Calculated properties

We ran DFT-PBEsol on AlBNP (P3m1) (at 4 GPa) and found that its lowest optical-branch frequency at the BZ center (negative for an imaginary mode) is 174.5 cm^-1, its average lattice thermal conductivity at room temperature is 212.7 W m-1 K-1, its lattice contribution to the thermal conductivity normal to the c axis at room temperature is 253.9 W m-1 K-1, its κL along the c axis at room temperature is 130.5 W m-1 K-1 and its average lattice thermal conductivity of the isotopically pure crystal at room temperature is 217.7 W m-1 K-1. We ran vdW-DF-C09 on PbAg2S2 (P-3m1) (remark: without LO-TO splitting) and found that its top zone-centre optical mode is 259 cm^-1. We ran MACE-MPA-0 (machine-learned potential) on LiCd2P2 (I4/mmm) (remark: without LO-TO splitting) and found that its top zone-centre optical mode is 294 cm^-1. We ran DFT-PBEsol on MgZn2SeTe2 (I-4m2) and found that its elastic constant C13 is 40.25 GPa, its elastic constant C33 is 68.05 GPa, its elastic constant C44 is 22.88 GPa, its Poisson's ratio (Voigt–Reuss–Hill average) is 0.329, its polycrystalline P-wave velocity is 3.880 km/s and its polycrystalline transverse sound velocity is 1.957 km/s. We ran DFT-PBEsol on RuRhAl2 (P4/mmm) and found that its ΔEf is -0.90 eV/atom. When ordered BeTe0.25S0.75 (P-43m) is calculated with PET-OMAD-S (machine-learned potential), the bulk elastic modulus is 81 GPa. When W2IrCu (Pmm2) is calculated with DFT-PBE, the V/N is 14.6 A^3/atom. We ran DFT-PBE on HfSiC2 (P3m1) and found that its reciprocal of the direction-averaged inverse hole effective mass is 0.926 m_0.